Simulation summary

At the r2SCAN level, InSb (space group F-43m) doped with 2.3×10²⁰ cm⁻³ Ge occupying 1.56% of the Sb sublattice (periodic dopant array, charge state q = 0, cell fixed to the undoped r2SCAN+rVV10 lattice, no SOC) (remark: the same calculation in HSE06 missed its lab check) shows a computed ΔEg (undoped host, same hole density, jellium background) of 0.002 eV, an absorption-edge blueshift for the pristine host with as many holes and a uniform compensating background of 0.259 eV, a hole optical mass in the jellium-doped pure host at equal carrier density of 0.365 mₑ and an unscreened free-carrier plasma energy of the dopant-free host under p-type jellium doping to the same carrier concentration of 0.922 eV.

According to HSE06 on r2SCAN geometries, ZnSe (F-43m) with Al on 6.25% of the Zn sites (1.4×10²¹ cm⁻³) (periodic array of neutral dopants, at the undoped r2SCAN lattice, no spin-orbit coupling) (remark: this method missed its lab check) has a computed shift in band-gap energy when the undoped host is given as many electrons, balanced by a uniform positive background charge of -0.135 eV.

According to TASK on r2SCAN geometries, cubic BN (F-43m) with O on 6.25% of the N sites (5.3×10²¹ cm⁻³) (periodic array of neutral dopants, at the undoped r2SCAN lattice, no spin-orbit coupling) (remark: the same calculation in HSE06 missed its lab check) has a computed shift in band-gap energy when the undoped host is given as many electrons, balanced by a uniform positive background charge of -0.117 eV, a Drude effective mass of the pure host with as many conduction electrons on a homogeneous positive background of 0.450 mₑ and an unscreened plasma energy ħω_p of the undoped host at the same electron density in jellium of 4.03 eV.

According to HSE06 on r2SCAN geometries, Be-substituted BP (F-43m, B-site dopant fraction 3.12%, dopant concentration 1.3×10²¹ cm⁻³) (neutral dopants in a periodic supercell, undoped r2SCAN lattice parameters, without SOC) (remark: this method missed its lab check) has a computed ΔEg (undoped host, same hole density, jellium background) of -0.018 eV, a hole optical mass in the jellium-doped pure host at equal carrier density of 0.411 mₑ and an unscreened free-carrier plasma energy of the dopant-free host under p-type jellium doping to the same carrier concentration of 2.12 eV.

According to LAK on r2SCAN geometries, AlSb (F-43m) with Te on 6.25% of the Sb sites (1.1×10²¹ cm⁻³) (periodic array of neutral dopants, at the undoped r2SCAN+rVV10 lattice, no spin-orbit coupling) (remark: the same calculation in HSE06 missed its lab check) has a computed shift in band-gap energy when the undoped host is given as many electrons, balanced by a uniform positive background charge of -0.004 eV.

According to LAK on r2SCAN geometries, InP (F-43m) with Hg on 1.56% of the In sites (3.1×10²⁰ cm⁻³) (periodic array of neutral dopants, at the undoped r2SCAN+rVV10 lattice, no spin-orbit coupling) (remark: the same calculation in HSE06 missed its lab check) has a computed ΔEg (undoped host, same hole density, jellium background) of 0.005 eV, an absorption-edge blueshift for the pristine host with as many holes and a uniform compensating background of 0.213 eV, a hole optical mass in the jellium-doped pure host at equal carrier density of 0.539 mₑ and an unscreened free-carrier plasma energy of the dopant-free host under p-type jellium doping to the same carrier concentration of 0.886 eV.

At the HSE06 on r2SCAN geometries level, Sn-substituted BAs (F-43m, B-site dopant fraction 3.12%, dopant concentration 1.1×10²¹ cm⁻³) (neutral dopants in a periodic supercell, undoped r2SCAN lattice parameters, without SOC) (remark: this method missed its lab check) shows a computed shift in band-gap energy when the undoped host is given as many electrons, balanced by a uniform positive background charge of -0.030 eV, a Drude effective mass of the pure host with as many conduction electrons on a homogeneous positive background of 0.366 mₑ and an unscreened plasma energy ħω_p of the undoped host at the same electron density in jellium of 2.07 eV.

At the LAK on r2SCAN geometries level, Zn2SnO4 (P4122) with Ce on 12.5% of the Zn sites (3.1×10²¹ cm⁻³) (periodic array of neutral dopants, site beside 4 O, at the undoped r2SCAN lattice, no spin-orbit coupling) (remark: the same calculation in HSE06 missed its lab check) shows a computed shift in band-gap energy when the undoped host is given as many electrons, balanced by a uniform positive background charge of -0.020 eV, an optical gap widening in a charged cell of the undoped host with as many extra electrons and a uniform positive background of 1.897 eV, a Drude effective mass of the pure host with as many conduction electrons on a homogeneous positive background of 0.571 mₑ and an unscreened plasma energy ħω_p of the undoped host at the same electron density in jellium of 2.73 eV.

At the r2SCAN level, W-substituted R3m InGaZnO₄ (Ga-site fraction 6.25%, dopant density 7.7×10²⁰ cm⁻³) (Ga–Zn layer-segregated crystal, periodically repeated neutral dopant, fixed undoped r2SCAN cell, 3m-symmetric site, no spin–orbit coupling) (remark: the same calculation in HSE06 missed its lab check; another form is close in energy, and other methods may prefer it) shows a computed shift in band-gap energy when the undoped host is given as many electrons, balanced by a uniform positive background charge of -0.001 eV, an optical gap widening in a charged cell of the undoped host with as many extra electrons and a uniform positive background of 1.007 eV, a Drude effective mass of the pure host with as many conduction electrons on a homogeneous positive background of 0.390 mₑ and an unscreened plasma energy ħω_p of the undoped host at the same electron density in jellium of 1.65 eV.

At the r2SCAN level, Te-substituted GaSb (F-43m, Sb-site dopant fraction 6.25%, dopant concentration 1.1×10²¹ cm⁻³) (periodic dopant array, charge state q = 0, cell fixed to the undoped r2SCAN+rVV10 lattice, no SOC) (remark: the same calculation in HSE06 missed its lab check) shows a computed shift in band-gap energy when the undoped host is given as many electrons, balanced by a uniform positive background charge of 0.000 eV.

At the r2SCAN level, InAlP2 (P-4m2) with Cd on 6.25% of the In sites (6.8×10²⁰ cm⁻³) (ordered alloy, periodic array of neutral dopants, at the undoped r2SCAN lattice, no spin-orbit coupling) (remark: the same calculation in HSE06 missed its lab check) shows a computed ΔEg (undoped host, same hole density, jellium background) of 0.028 eV, a hole optical mass in the jellium-doped pure host at equal carrier density of 0.666 mₑ and an unscreened free-carrier plasma energy of the dopant-free host under p-type jellium doping to the same carrier concentration of 1.19 eV.

At the r2SCAN level, MgZnO₂ (space group 26, Pmc2₁) with an In concentration of 6.6×10²⁰ cm⁻³ on Mg sites (3.12% of them) (chemically ordered alloy, periodic neutral impurities, r2SCAN lattice of the undoped host, spin-orbit coupling neglected) (remark: the same calculation in HSE06 missed its lab check) shows a computed shift in band-gap energy when the undoped host is given as many electrons, balanced by a uniform positive background charge of -0.014 eV, an optical gap widening in a charged cell of the undoped host with as many extra electrons and a uniform positive background of 0.747 eV, a Drude effective mass of the pure host with as many conduction electrons on a homogeneous positive background of 0.438 mₑ and an unscreened plasma energy ħω_p of the undoped host at the same electron density in jellium of 1.44 eV.

At the LAK on r2SCAN geometries level, Hg-substituted InAs (F-43m, In-site dopant fraction 6.25%, dopant concentration 1.1×10²¹ cm⁻³) (periodic dopant array, charge state q = 0, cell fixed to the undoped r2SCAN+rVV10 lattice, no SOC) (remark: the same calculation in HSE06 missed its lab check) shows a computed ΔEg (undoped host, same hole density, jellium background) of 0.009 eV, an absorption-edge blueshift for the pristine host with as many holes and a uniform compensating background of 0.541 eV, a hole optical mass in the jellium-doped pure host at equal carrier density of 0.521 mₑ and an unscreened free-carrier plasma energy of the dopant-free host under p-type jellium doping to the same carrier concentration of 1.72 eV.

At the TASK on r2SCAN geometries level, cadmium-doped InAlP₂ (P-4m2) containing 6.8×10²⁰ cm⁻³ of substitutional Cd_Al (6.25% of that sublattice) (chemically ordered alloy, periodic neutral impurities, r2SCAN lattice of the undoped host, spin-orbit coupling neglected) (remark: the same calculation in HSE06 missed its lab check; the band edge that is followed isn't the host's outermost in this method) shows a computed ΔEg (undoped host, same hole density, jellium background) of 0.032 eV.

At the r2SCAN level, cubic SrTiO3 (Pm-3m) with Ta on 12.5% of the Ti sites (2.1×10²¹ cm⁻³) (periodic array of neutral dopants, at the undoped r2SCAN lattice, no spin-orbit coupling) (remark: the same calculation in HSE06 missed its lab check; forms that distort the whole host were lower) shows a computed shift in band-gap energy when the undoped host is given as many electrons, balanced by a uniform positive background charge of 0.177 eV, a Drude effective mass of the pure host with as many conduction electrons on a homogeneous positive background of 0.790 mₑ and an unscreened plasma energy ħω_p of the undoped host at the same electron density in jellium of 1.91 eV.

According to TASK on r2SCAN geometries, ZnSe (space group F-43m) doped with 3.4×10²⁰ cm⁻³ Br occupying 1.56% of the Se sublattice (neutral dopants in a periodic supercell, undoped r2SCAN lattice parameters, without SOC) (remark: the same calculation in HSE06 missed its lab check) has a computed shift in band-gap energy when the undoped host is given as many electrons, balanced by a uniform positive background charge of -0.018 eV, an optical gap widening in a charged cell of the undoped host with as many extra electrons and a uniform positive background of 0.831 eV, a Drude effective mass of the pure host with as many conduction electrons on a homogeneous positive background of 0.320 mₑ and an unscreened plasma energy ħω_p of the undoped host at the same electron density in jellium of 1.22 eV.

According to TASK on r2SCAN geometries, CdTe (space group F-43m) doped with 2.3×10²⁰ cm⁻³ Al occupying 1.56% of the Cd sublattice (periodic dopant array, charge state q = 0, cell fixed to the undoped r2SCAN+rVV10 lattice, no SOC) (remark: the same calculation in HSE06 missed its lab check) has a computed shift in band-gap energy when the undoped host is given as many electrons, balanced by a uniform positive background charge of -0.016 eV, an optical gap widening in a charged cell of the undoped host with as many extra electrons and a uniform positive background of 0.718 eV, a Drude effective mass of the pure host with as many conduction electrons on a homogeneous positive background of 0.296 mₑ and an unscreened plasma energy ħω_p of the undoped host at the same electron density in jellium of 1.02 eV.

At the HSE06 on r2SCAN geometries level, ZnSe (space group F-43m) doped with 6.9×10²⁰ cm⁻³ I occupying 3.12% of the Se sublattice (neutral dopants in a periodic supercell, undoped r2SCAN lattice parameters, without SOC) (remark: this method missed its lab check) shows a computed shift in band-gap energy when the undoped host is given as many electrons, balanced by a uniform positive background charge of -0.075 eV.

According to HSE06 on r2SCAN geometries, InP (space group F-43m) doped with 6.1×10²⁰ cm⁻³ Ca occupying 3.12% of the In sublattice (periodic dopant array, charge state q = 0, cell fixed to the undoped r2SCAN+rVV10 lattice, no SOC) (remark: this method missed its lab check) has a computed ΔEg (undoped host, same hole density, jellium background) of -0.007 eV, an absorption-edge blueshift for the pristine host with as many holes and a uniform compensating background of 0.332 eV, a hole optical mass in the jellium-doped pure host at equal carrier density of 0.495 mₑ and an unscreened free-carrier plasma energy of the dopant-free host under p-type jellium doping to the same carrier concentration of 1.31 eV.

At the r2SCAN level, Te-substituted GaP (F-43m, P-site dopant fraction 6.25%, dopant concentration 1.5×10²¹ cm⁻³) (neutral dopants in a periodic supercell, undoped r2SCAN lattice parameters, without SOC) (remark: the same calculation in HSE06 missed its lab check) shows a computed shift in band-gap energy when the undoped host is given as many electrons, balanced by a uniform positive background charge of -0.019 eV.

At the LAK on r2SCAN geometries level, In2O3 (Ia-3) with Br on 1.04% of the O sites (4.8×10²⁰ cm⁻³) (periodic array of neutral dopants, at the undoped r2SCAN lattice, no spin-orbit coupling) (remark: the same calculation in HSE06 missed its lab check) shows a computed shift in band-gap energy when the undoped host is given as many electrons, balanced by a uniform positive background charge of -0.002 eV, an optical gap widening in a charged cell of the undoped host with as many extra electrons and a uniform positive background of 0.820 eV, a Drude effective mass of the pure host with as many conduction electrons on a homogeneous positive background of 0.334 mₑ and an unscreened plasma energy ħω_p of the undoped host at the same electron density in jellium of 1.40 eV.

At the r2SCAN level, cubic SiC (3C, F-43m) doped with 7.6×10²⁰ cm⁻³ S (1.56% of the Si sites) (non-SOC calculation, ordered array of charge-neutral dopants, undoped r2SCAN cell parameters, dopant point group -43m) (remark: the same calculation in HSE06 missed its lab check; another form is close in energy, and other methods may prefer it) shows a computed shift in band-gap energy when the undoped host is given as many electrons, balanced by a uniform positive background charge of -0.013 eV, a Drude effective mass of the pure host with as many conduction electrons on a homogeneous positive background of 0.371 mₑ and an unscreened plasma energy ħω_p of the undoped host at the same electron density in jellium of 2.37 eV.

According to r2SCAN, GaP (space group F-43m) doped with 3.9×10²⁰ cm⁻³ Si occupying 1.56% of the P sublattice (neutral dopants in a periodic supercell, undoped r2SCAN lattice parameters, without SOC) (remark: the same calculation in HSE06 missed its lab check) has a computed ΔEg (undoped host, same hole density, jellium background) of 0.012 eV, a hole optical mass in the jellium-doped pure host at equal carrier density of 0.441 mₑ and an unscreened free-carrier plasma energy of the dopant-free host under p-type jellium doping to the same carrier concentration of 1.10 eV.

According to HSE06 on r2SCAN geometries, Zn₂SnO₄ (P₄₁₂₂):Al_Zn 6.25%, 1.5×10²¹ cm⁻³ (periodically repeated neutral dopants, site with 6 O neighbors and point symmetry 2, r2SCAN lattice constants of the pristine host, no SOC) (remark: this method missed its lab check) has a computed shift in band-gap energy when the undoped host is given as many electrons, balanced by a uniform positive background charge of -0.165 eV, an optical gap widening in a charged cell of the undoped host with as many extra electrons and a uniform positive background of 1.274 eV, a Drude effective mass of the pure host with as many conduction electrons on a homogeneous positive background of 0.440 mₑ and an unscreened plasma energy ħω_p of the undoped host at the same electron density in jellium of 2.20 eV.

At the r2SCAN level, ZnO:Ta (P6₃mc) with [Ta] = 5.9×10²⁰ cm⁻³ (1.39% of Zn sites) (non-SOC calculation, ordered array of charge-neutral dopants, undoped r2SCAN cell parameters, dopant point group 3m) (remark: the same calculation in HSE06 missed its lab check; another form is close in energy, and other methods may prefer it) shows a computed shift in band-gap energy when the undoped host is given as many electrons, balanced by a uniform positive background charge of -0.012 eV, an optical gap widening in a charged cell of the undoped host with as many extra electrons and a uniform positive background of 0.947 eV, a Drude effective mass of the pure host with as many conduction electrons on a homogeneous positive background of 0.395 mₑ and an unscreened plasma energy ħω_p of the undoped host at the same electron density in jellium of 1.43 eV.

According to LAK on r2SCAN geometries, AlAs (space group F-43m) doped with 6.8×10²⁰ cm⁻³ Ge occupying 3.12% of the As sublattice (neutral dopants in a periodic supercell, undoped r2SCAN lattice parameters, without SOC) (remark: the same calculation in HSE06 missed its lab check) has a computed ΔEg (undoped host, same hole density, jellium background) of 0.021 eV, a hole optical mass in the jellium-doped pure host at equal carrier density of 0.571 mₑ and an unscreened free-carrier plasma energy of the dopant-free host under p-type jellium doping to the same carrier concentration of 1.28 eV.

At the TASK on r2SCAN geometries level, silicon-doped GaAlAs₂ (P-4m2) containing 3.4×10²⁰ cm⁻³ of substitutional Si_As (1.56% of that sublattice) (chemically ordered alloy, periodic neutral impurities, r2SCAN lattice of the undoped host, spin-orbit coupling neglected) (remark: the same calculation in HSE06 missed its lab check) shows a computed ΔEg (undoped host, same hole density, jellium background) of 0.007 eV, a hole optical mass in the jellium-doped pure host at equal carrier density of 0.465 mₑ and an unscreened free-carrier plasma energy of the dopant-free host under p-type jellium doping to the same carrier concentration of 1.01 eV.

According to LAK on r2SCAN geometries, Ia-3 In₂O₃ with 4.8×10²⁰ Sb atoms/cm³ occupying 1.56% of the In positions (neutral dopant in a periodic supercell, site coordinated by 6 O, undoped r2SCAN lattice parameters, without SOC) (remark: the same calculation in HSE06 missed its lab check) has a computed shift in band-gap energy when the undoped host is given as many electrons, balanced by a uniform positive background charge of -0.005 eV, an optical gap widening in a charged cell of the undoped host with as many extra electrons and a uniform positive background of 1.180 eV, a Drude effective mass of the pure host with as many conduction electrons on a homogeneous positive background of 0.392 mₑ and an unscreened plasma energy ħω_p of the undoped host at the same electron density in jellium of 1.83 eV.

According to LAK on r2SCAN geometries, anatase TiO₂ (I41/amd) with a 3.12% H fraction on the O sublattice (1.8×10²¹ cm⁻³) (neutral dopants in a periodic supercell, undoped r2SCAN lattice parameters, without SOC) (remark: the same calculation in HSE06 missed its lab check) has a computed shift in band-gap energy when the undoped host is given as many electrons, balanced by a uniform positive background charge of 0.086 eV, a Drude effective mass of the pure host with as many conduction electrons on a homogeneous positive background of 1.14 mₑ and an unscreened plasma energy ħω_p of the undoped host at the same electron density in jellium of 1.49 eV.

According to LAK on r2SCAN geometries, crystalline silicon (Fd-3m) doped to 1.5×10²¹ cm⁻³ with substitutional beryllium (3.12 atomic percent) (neutral dopants in a periodic supercell, undoped r2SCAN lattice parameters, without SOC) (remark: the same calculation in HSE06 missed its lab check) has a computed ΔEg (undoped host, same hole density, jellium background) of 0.064 eV, a hole optical mass in the jellium-doped pure host at equal carrier density of 0.456 mₑ and an unscreened free-carrier plasma energy of the dopant-free host under p-type jellium doping to the same carrier concentration of 3.06 eV.

At the HSE06 on r2SCAN geometries level, Li-substituted ZnTe (F-43m, Zn-site dopant fraction 6.25%, dopant concentration 1.1×10²¹ cm⁻³) (periodic dopant array, charge state q = 0, cell fixed to the undoped r2SCAN+rVV10 lattice, no SOC) (remark: this method missed its lab check) shows a computed ΔEg (undoped host, same hole density, jellium background) of -0.010 eV, an absorption-edge blueshift for the pristine host with as many holes and a uniform compensating background of 0.460 eV, a hole optical mass in the jellium-doped pure host at equal carrier density of 0.533 mₑ and an unscreened free-carrier plasma energy of the dopant-free host under p-type jellium doping to the same carrier concentration of 1.70 eV.

According to LAK on r2SCAN geometries, GaP (space group F-43m) doped with 7.7×10²⁰ cm⁻³ Mg occupying 3.12% of the Ga sublattice (neutral dopants in a periodic supercell, undoped r2SCAN lattice parameters, without SOC) (remark: the same calculation in HSE06 missed its lab check) has a computed ΔEg (undoped host, same hole density, jellium background) of 0.021 eV, a hole optical mass in the jellium-doped pure host at equal carrier density of 0.489 mₑ and an unscreened free-carrier plasma energy of the dopant-free host under p-type jellium doping to the same carrier concentration of 1.48 eV.